Simulation summary

[RPBE//r2SCAN+rVV10] hydroxylated α-Al2O3(0001) with 15.3 bridging OH/nm², reaction O-AlMe(OiPr)* + H2O → O-Al(OH)(OiPr)* + CH4 (co-reactant's ligand exchange; following O-H* + AlMe2(OiPr) → O-AlMe(OiPr)* + CH4; the grafted Al is bonded to one O and one OH of the surface), 1.37 nm² surface cell (remark: r2SCAN+rVV10 missed its lab check on barriers): activation barrier (from the adsorbed state) = 0.80 eV, transition-state energy (relative to the separated reactants) = 0.57 eV, reverse barrier (from the adsorbed products) = 1.94 eV
[r2SCAN+rVV10] OH/4H-SiC(0001) (one OH on every first-layer Si), reaction O-H* + MoOCl4 → O-MoCl4(OH)*, 0.98 nm² supercell (remark: this method missed its lab check on barriers; a lower path may exist; an electron probably moves on adsorption; on the hexagonally stacked one of this polytype's two terraces): activation barrier (from the adsorbed state) = 1.35 eV
[HSE06-D3(BJ)//r2SCAN+rVV10] Si3N4 (amorphous, 4.3 F and 4.3 NH per nm² of surface), reaction N-H* + HfCl4 → N-HfCl3* + HCl, 1.16 nm² supercell (remark: r2SCAN+rVV10 missed its lab check on barriers; its edge-sharing tetrahedra may be unusually reactive; one patch of a glass that a learned potential made; the slab has a lower form): activation barrier (from the adsorbed state) = 1.19 eV, transition-state energy (relative to the separated reactants) = 0.02 eV
[rev-vdW-DF2//r2SCAN+rVV10] otherwise hydrogen-terminated Si(001) 2x1 surface with rebonded SB-type steps, reaction SiH2Cl2(g) → SiH2Cl* + Cl* (dissociative adsorption) at the two atoms of the upper terrace's last dimer (bare Si and bare Si), 4.73 nm² surface cell (remark: r2SCAN+rVV10 missed its lab check on barriers): activation barrier (from the adsorbed state) = 0.10 eV, transition-state energy (relative to the separated reactants) = -0.22 eV, reverse barrier = 1.93 eV, overall barrier (largest rise from any state to a later one) = 0.10 eV
[RPBE//r2SCAN+rVV10] bare (0001) face of cobalt, reaction BuPO3H2 → O2P(OH)Bu* + H* (by O-H scission; BuPO3H2 = butylphosphonic acid), 1.47 nm² supercell (remark: r2SCAN+rVV10 missed its lab check on barriers): activation barrier (from the adsorbed state) = 0.40 eV, transition-state energy (relative to the separated reactants) = 0.60 eV
[r2SCAN+rVV10] H-terminated Ru(0001) with one H atom in every fcc hollow, reaction BuSH → SBu* + H* (by S-H scission; BuSH = butanethiol), 1.01 nm² supercell (remark: this method missed its lab check on barriers): activation barrier (from the adsorbed state) = 0.96 eV, transition-state energy (relative to the separated reactants) = 0.31 eV
[ωB97M-V//r2SCAN+rVV10] Si-CH3-terminated amorphous SiO2 (4.1 groups per nm²), reaction Mo(CO)6 → MoC6O6(CH3)* (in which the surface's Si-C bond parts, with what it took from the surface in brackets), 1.45 nm² supercell (remark: r2SCAN+rVV10 missed its lab check on barriers; may include the release of crowding strain; one patch of a glass that a learned potential made; the slab may have a lower form): activation barrier (from the adsorbed state) = 3.90 eV, transition-state energy (relative to the separated reactants) = 3.31 eV
[optB88-vdW//r2SCAN+rVV10] amorphous HfO2 with 6.7 OH per nm², reaction C6H15OSi* + H* → C6H16OSi at a full inhibitor layer of butyl(dimethylamino)dimethylsilane (bound by SiMe2(nBu)(NMe2) + H* → SiC6H15* + C2H7N; 2.5 per nm²), 1.19 nm² cell (remark: r2SCAN+rVV10 missed its lab check on layers' densities and losses; crowded by its periodic images; one patch of a glass that a learned potential made): activation barrier = 0.40 eV
[r2SCAN+rVV10] bare (111) face of copper, reaction HBpin → B(pin)* + H* (HBpin = pinacolborane), 0.88 nm² supercell (remark: this method missed its lab check on barriers): activation barrier (from the adsorbed state) = 0.36 eV, transition-state energy (relative to the separated reactants) = -0.37 eV
[rev-vdW-DF2//r2SCAN+rVV10] otherwise clean Si0.5Ge0.5(001)-2×1 with its in-plane lattice constant fixed to that of Si (strain −2.0%), reaction PH* → P* + H* (decomposition of an adsorbed fragment; the group's H moves to a surface Si atom that is two bonds from its site) bridging the two atoms of one dimer (Si and Si), 2.36 nm² surface cell (remark: r2SCAN+rVV10 missed its lab check on barriers; one random arrangement of the alloy; the path was followed in a higher electronic state): activation barrier = 0.97 eV, reverse barrier = 0.89 eV
[rev-vdW-DF2//r2SCAN+rVV10] a-Ta2O5 with an OH site density of 4.7 sites/nm², reaction C4H12NOSi* + H2 → C4H13NOSi + H* at a full inhibitor layer of bis(dimethylamino)dimethylsilane (bound by SiMe2(NMe2)2 + H* → SiC4H12N* + C2H7N; 3.1 per nm²), 1.27 nm² supercell (remark: r2SCAN+rVV10 missed its lab check on layers' densities and losses; an unconfirmed saddle; one patch of a glass that a learned potential made; the slab has a lower form): activation barrier (from the adsorbed state) = 1.66 eV, transition-state energy (relative to the separated reactants) = 1.62 eV
[ωB97M-V//r2SCAN+rVV10] clean m-WO3(001), etch step COF2(g) → COF (on 1 O) + F (on 1 W) (COF2 breaking its C-F bond), 1.08 nm² surface cell (remark: not checked against measurements; a higher saddle may lie on the way): activation barrier (from the adsorbed state) = 1.36 eV, transition-state energy (relative to the separated reactants) = 0.59 eV, reverse barrier = 0.72 eV, overall barrier (largest rise from any state to a later one) = 1.36 eV
[optB88-vdW//r2SCAN+rVV10] clean TiN (100) facet, reaction Hf(NMe2)4 → C8H23HfN4* + H* (by C-H scission, on the surface's metal atoms; Hf(NMe2)4 = tetrakis(dimethylamido)hafnium), 1.16 nm² supercell (remark: r2SCAN+rVV10 missed its lab check on barriers; crowded by its periodic images): activation barrier (from the adsorbed state) = 1.04 eV, transition-state energy (relative to the separated reactants) = -1.77 eV
[rev-vdW-DF2//r2SCAN+rVV10] clean Si(001) 2×1, reaction Si2H6(g) → Si2H5* + H* (dissociative adsorption; Si2H5 goes to the Ga atom and H to the Si atom) at the two atoms of one dimer (bare Si and bare Ga), 2.36 nm² surface cell (remark: r2SCAN+rVV10 missed its lab check on barriers; one fragment hasn't reached its own site): activation barrier (from the adsorbed state) = 0.42 eV, transition-state energy (relative to the separated reactants) = -0.12 eV, overall barrier (largest rise from any state to a later one) = 0.42 eV
[rev-vdW-DF2//r2SCAN+rVV10] β-ZrF4(100) plus one ZrF4 formula unit, ligand transfer F* + Hhfac → hfac* + HF, which hands hfac to the added Zr atom (originally bonded to 6 F), 1.54 nm² surface cell (remark: r2SCAN+rVV10 missed its lab check on barriers; a lower path may exist; the saddle may be that of another motion): activation barrier (from the adsorbed state) = 1.04 eV, transition-state energy (relative to the separated reactants) = 0.14 eV, reverse barrier (from the adsorbed products) = 0.04 eV
[rev-vdW-DF2//r2SCAN+rVV10] H-covered GaN(0001), strained by −1.5% in its plane, reaction H* + H* → H2(g) (recombinative desorption) at two neighbouring top atoms (Ga-H and Ga-H), three out of four top-layer atoms carry H, 1.02 nm² simulation cell (remark: r2SCAN+rVV10 missed its lab check on barriers): activation barrier = 2.44 eV, reverse barrier (from the adsorbed products) = 0.37 eV